LDA (VWN) run on Nb2CoIrPb2 (P-4m2) (remark: doubtful: it includes the strain energy of another functional's geometry) finished: formation energy referenced to the F-43m phases of NbIrPb and NbCoPb = 16.17 meV atom⁻¹